Simulation summary

At the HSE06 on r2SCAN geometries level, an In atom (bonded to 5 O at 2.06 to 2.18 Å) in a-InZnO (In:Zn = 5:1) (defect-free quenched configuration #6) (remark: such values missed their lab check, which had only other elements; a learned potential made the glass) shows a quadrupole coupling C_Q of ¹¹⁵In of 126 MHz.
At the HSE06 on r2SCAN geometries level, an In atom (bonded to 6 O; to 5 O without the defect; 3.66 Å from the defect) at an O vacancy (charge 0; the missing O was bonded to 4 Zn; nearest metals Zn at 1.5 Å, Zn at 1.6 Å, Zn at 1.7 Å, Zn at 2.9 Å and Zn at 3.2 Å) in amorphous 5:1:6 indium-gallium-zinc oxide (remark: such values missed their lab check, which had only other elements; a learned potential made the glass) shows a quadrupole coupling C_Q of ¹¹⁵In of 298 MHz.
According to HSE06 on r2SCAN geometries, an In atom (bonded to 6 O at 2.08 to 2.40 Å) in amorphous 3:2:1 indium-gallium-zinc oxide (defect-free quenched configuration #7) (remark: such values missed their lab check, which had only other elements; a learned potential made the glass) has a quadrupole coupling C_Q of ¹¹⁵In of -245 MHz.
According to HSE06 on r2SCAN geometries, an In atom (bonded to 5 O and 1 H; to 5 O without the defect; 2.02 Å from the defect) at interstitial H (charge -1; as H on metal; nearest metals In at 1.9 Å, In at 2.0 Å, Zn at 2.9 Å, In at 3.1 Å and In at 3.1 Å) in a-InZnO (In:Zn = 2:1) (remark: such values missed their lab check, which had only other elements; a learned potential made the glass; usually not the lowest form at this charge) has a quadrupole coupling C_Q of ¹¹⁵In of 109 MHz.
At the r2SCAN level, an In atom (with a share of the trapped electrons; neighbours O at 2.14, 2.23 and 2.24 Å; nearest metal In at 2.93 Å; 2.0 Å from the defect) at an O vacancy with one H 3.7 Å away (charge -1; as H on metal; the missing O was bonded to 1 In and 2 Ga; the metals nearest to the vacant site are In at 1.5 Å, In at 2.0 Å, In at 2.4 Å, In at 3.3 Å and Ga at 3.3 Å) in a-InGaO (In:Ga = 1:1) (remark: such values missed their lab check, which had only other elements; a learned potential made the glass; it may ionize in a larger cell; metals trap two of the electrons, and in HSE06 such forms are almost never as stable as charge +1) shows a quadrupole coupling C_Q of ¹¹⁵In of -257 MHz and a field-gradient asymmetry η of 0.24.
According to HSE06 on r2SCAN geometries, an In atom (bonded to 6 O; 3.64 Å from the defect) at an O vacancy with one H 3.4 Å away (charge -1; as H on metal; the missing O was bonded to 3 In and 1 Zn; the metals nearest to the vacant site are In at 1.7 Å, Zn at 2.0 Å, Zn at 2.2 Å, Zn at 2.7 Å and Zn at 3.0 Å) in a-InZnO (In:Zn = 1:3) (remark: such values missed their lab check, which had only other elements; a learned potential made the glass; it may ionize in a larger cell; metals trap two of the electrons, and in HSE06 such forms are almost never as stable as charge +1) has a quadrupole coupling C_Q of ¹¹⁵In of 320 MHz.
According to r2SCAN, an In atom (bonded to 6 O at 2.16 to 2.27 Å) in a-InGaO (In:Ga = 3:1) (defect-free quenched configuration #8) (remark: such values missed their lab check, which had only other elements; a learned potential made the glass) has a quadrupole coupling C_Q of ¹¹⁵In of 106 MHz and a field-gradient asymmetry η of 0.63.
At the r2SCAN level, an In atom (bonded to 6 O at 2.12 to 2.31 Å) in amorphous 3:1:1 indium-gallium-zinc oxide (defect-free quenched configuration #5) (remark: such values missed their lab check, which had only other elements; a learned potential made the glass) shows a quadrupole coupling C_Q of ¹¹⁵In of 172 MHz and a field-gradient asymmetry η of 0.57.